| formula | symmetry | system | method | remark | result |
|---|---|---|---|---|---|
| MnRu4FeGa2 | P4/mmm, no. 123 | silicon-on-gallium substitution (Si_Ga) (site 1 of 2), 1 out of 8 | r²SCAN | - | a-axis lattice constant 4.203 Å; cell length c 5.946 Å; mean dopant-site bond length (CN = 8) 2.517 Å; volume change per atom -0.494 % |
| Sc3Mn2IrGe3 | Amm2, no. 38 | - | TPSS | - | net spin moment 0.69 Bohr magnetons per atom |
| Sc2AgAuSn2S8 | Imm2, no. 44 | - | HSE06 | - | electron effective mass 0.22 mₑ |
| clinopyroxene MgGeO3 | C2/c | Ca substituting for Mg (site 2 of 2), 1 in 8 | PBEsol | - | substitution energy -0.60 eV |
| Zr3Co2Zn | P4/mmm, no. 123 | neutral zinc vacancy (V_Zn), 24-atom cell, chemical potentials of the pure elements | SevenNet-l3i5 (machine-learned potential) | - | E_f 1.32 eV |
| LuSeO3F | P21/m | (010) surface, 13.8 Å film | HISS | - | conduction band minimum below the vacuum level 2.03 eV |
| MnFe2Pd4Ni5 | P4/mmm, no. 123 | - | HSE06 | - | DOS within ~0.4 eV of E_F 0.300 states/eV per atom; spin polarization ratio near the Fermi energy -14.32 %; highest spin moment of any atom 4.045 Bohr magnetons |
| Zr2Ti2N3 | C2/m, no. 12 | - | r²SCAN | - | formation energy -1.77 eV per atom |
| ordered Na0.5Li0.5S | I-4m2, no. 119 | - | r²SCAN | - | ΔH_mix relative to LiS (I4/mmm) and NaS (I4/mmm) 51.78 meV/atom |
| MgFeRhPt | F-43m, no. 216 | - | r²SCAN | - | net spin moment 1.09 Bohr magnetons per atom |
| Sr4PbS5 | I4/mmm, no. 139 | (100) surface, thickness t = 6.3 Å | r²SCAN | - | surface energy γ 0.94 J m-2 |
| MoRh4 | C2/m, no. 12 | - | HSE06 | - | DOS within ~0.4 eV of E_F 0.806 states/eV per atom |
| RuInO4 | - | (001)-oriented slab, slab thickness of about 8 Å, indexed in the ordered cell, O atoms nearest the surface replaced with S | PBEsol | - | DOS within ~0.2 eV of E_F 0.509 states/eV per atom; spin polarization ratio near the Fermi energy -4.47 % |
| NbIr2 | I41/amd | (001) surface, 18.0 Å film | LDA (VWN) | doubtful: it includes the strain energy of another functional's geometry | surface energy γ 3.32 J m-2 |
| La2RhSn4 | Amm2, no. 38 | (010) surface, thickness t = 9.2 Å | r²SCAN | - | surface energy γ 1.00 J m-2 |
| Cu7GaAl4 | P-1 | (001) surface, 12.6 Å film | PBEsol | - | calculated VBM–CBM gap 0.00 eV |
| Sr2CaPbSe4 | P2/m, no. 10 | aluminum-on-lead substitution (Al_Pb), 1 out of 4 | PBEsol+SOC | - | net μ_spin per cell 0.996 Bohr magnetons; highest spin moment of any atom 0.205 Bohr magnetons; maximum absolute site-resolved orbital moment m_orb 0.001 Bohr magnetons |
| CsTlF2 | C2/m, no. 12 | - | PBEsol | - | formation energy -2.17 eV per atom |
| AuCuSi | F-43m, no. 216 | - | r²SCAN | - | a-axis lattice constant 5.743 Å |
| MgZn3Si2O8 | Imm2, no. 44 | neutral oxygen vacancy (V_O) (next to 1 Mg, 1 Si and 2 Zn), 28-atom cell, chemical potentials of the pure elements | r2SCAN+D4 | doubtful: it includes the strain energy of another functional's geometry | E_f 5.77 eV |
| Ag2ZnSi2 | C2/m, no. 12 | - | mBEEF | - | atomic volume 17.7 Å^3/atom |
| TiAg | - | (101)-oriented slab, ~14 Å thick | PBEsol | - | vacuum work function 4.21 eV |
| Sr2CaWN4 | Pmn21, no. 31 | tantalum-on-tungsten substitution (Ta_W), 1 out of 4 | vdW-DF-cx | doubtful: it includes the strain energy of another functional's geometry | substitution energy 0.47 eV |
| LiBa2CuP2 | P-6m2, no. 187 | - | PBEsol | - | incompressibility 54 GPa |